First-principles data

Crystal & System & Theory & Remark & Cross section at the 1st of 3 maxima in the O K-edge NEXAFS spectrum [Mb] & O K-edge XAS intensity at the top of peak 2 of 3 (as a cross section) [Mb] & Absolute height of the 3rd of 3 oxygen K-edge absorption peaks [Mb] \\
\hline
amorphous InGaZnO4 generated with a cooling rate of 3 K/ps & O atom (neighbours Ga at 1.83 Å (which has 4 O), Zn at 1.88 Å (4 O), Zn at 2.02 Å (4 O)), defect-free, quenched sample 7, 1 eV broadening, energy scale calibrated to ZnO's measured peak & r2SCAN with a full core hole & not checked against measurements; a learned potential made the glass & 1.17 & 0.91 & 0.54 \\
a-GaZnO (Ga:Zn = 5:1) & O atom (neighbours Ga at 1.85 Å (which has 4 O), Ga at 1.91 Å (5 O), Ga at 1.95 Å (5 O)), defect-free, quenched sample 5, 1 eV broadening, energy scale calibrated to ZnO's measured peak & LAK with a full core hole on r2SCAN geometries & not checked against measurements; a learned potential made the glass & 1.46 & 0.61 & 0.51 \\